First-principles data

transition-state theory on HSE06-D3(BJ)//r2SCAN+rVV10 predicts that the reaction [C6H5O3P]H* + Hf(NMe2)4 → [C6H5O3P]Hf(NMe2)3* + HNMe2 (Hf(NMe2)4 = tetrakis(dimethylamido)hafnium) at a full inhibitor layer of phenylphosphonic acid (bound by PhPO3H2 + OH* → PC6H5O3* + H* + H2O; 3.3 per nm²) on a-HfO<sub>2</sub> (6.7 OH/nm²) (A = 1.19 nm², P = 10 Pa) (remark: not checked against measurements; from a constrained structure, not a true saddle; one patch of a glass that a learned potential made; the top may be a constrained point on the way into the layer; with estimated vibrations) has a Arrhenius activation energy of the reaction from the adsorbed state (250 °C) of 1.22 eV, a log10 of the rate constant of the reaction from the adsorbed state in s⁻¹ (250 °C) of -1.9, a log10 of the reverse rate constant in s⁻¹ (250 °C) of 8.3 and a log10 of the reaction probability per collision (250 °C) of -11.9.
transition-state theory on optB88-vdW//r2SCAN+rVV10 predicts that the reaction OMe* + MoOCl4 → MoOCl4(OMe)* (bound by one of its O in the place of that OMe) on α-cristobalite SiO<sub>2</sub>(101) surface with 4.9 OCH<sub>3</sub> groups per nm² (A = 1.63 nm², P = 10 Pa) (remark: r2SCAN+rVV10 missed its lab check on sticking probabilities; an unconfirmed saddle; with estimated vibrations) has a Arrhenius activation energy of the reaction from the adsorbed state (250 °C) of 1.22 eV, a log10 of the rate constant of the reaction from the adsorbed state in s⁻¹ (250 °C) of 0.1, a log10 of the reverse rate constant in s⁻¹ (250 °C) of 2.5 and a log10 of the forward rate per site in s⁻¹, ignoring the reverse reaction (250 °C) of -6.7.
transition-state theory on rev-vdW-DF2//r2SCAN+rVV10 gives the reaction MoO2Cl2 → MoO2Cl* + Cl* on W(110), with half a layer of O in threefold hollows (2×1) (1.13 nm² cell, gas at 10 Pa) (remark: this method missed its lab check on sticking probabilities; a bond of the adsorbed molecule is much longer than in the gas; a lower path may exist; a structure isn't fully relaxed; other bonds change too) a Arrhenius activation energy of the reaction from the adsorbed state (250 °C) of 0.32 eV, a log10 of the rate constant of the reaction from the adsorbed state in s⁻¹ (250 °C) of 10.3 and a log10 of the forward rate per site in s⁻¹, ignoring the reverse reaction (250 °C) of 4.2.
transition-state theory on r2SCAN+rVV10 predicts that the reaction MoO2Cl2 → MoO2Cl2* (between the inhibitors) at a full inhibitor layer of butanoic acid (bound by nPrCOOH → C4H7O2* + ½ H2; 5.6 per nm²), less one molecule per cell, on bare TiN(100) (1.78 nm² cell, gas at 10 Pa) (remark: not checked against measurements; from a constrained structure, not a true saddle; the adsorbed precursor is ionized, so this holds only at about one per cell; the top may be a constrained point on the way into the layer; with estimated vibrations) has a Arrhenius activation energy of the reaction from the adsorbed state (400 °C) of 0.14 eV, a log10 of the prefactor of the reaction from the adsorbed state in s⁻¹ (400 °C) of 12.2, a log10 of the rate constant of the reaction from the adsorbed state in s⁻¹ (400 °C) of 11.1 and a log10 of the forward rate per site in s⁻¹, ignoring the reverse reaction (400 °C) of 3.5.